First-principles data

With r²SCAN+U, we obtain for Au1 Ca2 Cu6 O24 Pt7 (space group P-1, No. 2) an energy of formation of -1.0 eV per atom.

With DFT (r2SCAN), we obtain for the (331) surface of Sc2AgGa (space group Fm-3m) a surface energy of 1.4 J/m².

With r²SCAN+U, we obtain for Co1 Ge4 O10 (space group P4<sub>2</sub>/mnm, No. 136) a density of 6.14 g/cm³ and an energy above competing phases of 41 meV/atom.

Calculations on Sc5 Te8 (space group C2/m, No. 12) with r²SCAN+rVV10 yield a net moment of 0.0 μB per atom.

Calculations on WGa4 (space group Im-3m) with DFT (r2SCAN) yield an energy of formation of -0.1 eV per atom.

Calculations on Ge7 Y3 (space group Cmmm, No. 65) with DFT (r2SCAN) yield a calculated band gap of 0.0 eV.

Calculations on a neutral O vacancy in InAl(BO3)2 (space group R32) with DFT (r2SCAN) yield a change of the net moment by a vacancy of 0.00 μB.

Calculations on Cu2 Ga3 O6 Rb1 (space group R-3m, No. 166) with r²SCAN, quasi-harmonic to first order yield a mean linear thermal expansion at 300 K by r2SCAN of 8.9 10⁻⁶/K, a mean linear thermal expansion from 300 to 1000 K by r2SCAN of 10.4 10⁻⁶/K, a mean Grüneisen parameter at 300 K by r2SCAN of 1.37, a thermal pressure coefficient at 300 K by r2SCAN of 3.88 MPa/K, a thermal expansion along a at 300 K by r2SCAN of 9.2 10⁻⁶/K and a thermal expansion along b at 300 K by r2SCAN of 9.2 10⁻⁶/K.

With DFT (r2SCAN), we obtain for the (103) surface of YCo2P2 (space group I4/mmm) a work function of 3.8 eV.

Calculations on Bi2 C2 O13 Rb4 Si2 (space group C2, No. 5) with r²SCAN+rVV10 yield a density of 4.95 g/cm³, an energy above competing phases of 13 meV/atom and a cohesive energy of 5.15 eV/atom.

With DFT (r2SCAN), we obtain for B5 C1 K1 (space group P4mm, No. 99) a net moment of 0.0 μB per atom.

With r²SCAN+rVV10, we obtain for I1 Sb5 Zn4 (space group I-4, No. 82) a bulk modulus of 44 GPa.

Calculations on Cu3 Hf1 Li1 S4 (space group P-43m, No. 215) with DFT (r2SCAN) yield a shear modulus of 27 GPa and a Young's modulus of 70 GPa.

With r²SCAN+rVV10, we obtain for Ac2 Mg1 S6 Ti1(11-2) (space group P2<sub>1</sub>/c, No. 14) a surface energy of 0.8 J/m².

With DFT (r2SCAN), we obtain for Ag1 Cu1 Nb1 (space group P-6m2, No. 187) a net moment of 0.0 μB per atom.

Calculations on Al5 Rh6 Zn1 (space group Immm, No. 71) with DFT (r2SCAN) yield a volume of 13 Å³ per atom.

Calculations on Cl3 Ga1 (space group P2<sub>1</sub>/c, No. 14) with DFT (r2SCAN) yield a density-of-states mass of the electrons of 0.69 mₑ, a density-of-states mass of the holes of 8.03 mₑ, an electrons' least distance to the next band, among the states near their edge of 0.24 eV, an electron mass in the lightest direction of 0.64 mₑ, an electron mass in the heaviest direction of 0.79 mₑ and a distance from the electrons' edge to the other spin's of 0.00 eV.

Calculations on Ba2SrO3 (space group Pnma) with hybrid DFT (HSE06) yield a net moment of 0.0 μB per atom.

Calculations on Na6 S5 Se1(11-20) (space group P31m, No. 157) with r²SCAN+rVV10 yield a surface energy of 0.4 J/m².

Calculations on Bi2 Hf4 P3 (space group P6<sub>3</sub>/mmc, No. 194) with r²SCAN+D4 (remark: the magnetic order is undecided) yield a net moment of 0.2 μB per atom.

Calculations on Eu1 Ga1 Ge1 Rh1 (space group Pnma, No. 62) with DFT (r2SCAN) yield a density of 8.33 g/cm³, an energy above competing phases of 88 meV/atom, a cohesive energy of 4.30 eV/atom and a states at Fermi level of 0.76 per eV per atom.

Calculations on Ba4 Ir1 O6 (space group R-3c, No. 167) with r²SCAN+rVV10 yield a density of 7.37 g/cm³, an energy above competing phases of -12 meV/atom and a cohesive energy of 5.51 eV/atom.

Calculations on N1 Ni3(010) (space group Cmmm, No. 65) with DFT (r2SCAN) yield a work function of 5.1 eV.

Calculations on ordered CsRbBa<sub>0.5</sub>Sr<sub>0.5</sub>ThO<sub>4</sub> (space group C2/m, No. 12) with DFT (r2SCAN) yield a density of 6.26 g/cm³, an energy above competing phases of -2 meV/atom and a cohesive energy of 5.35 eV/atom.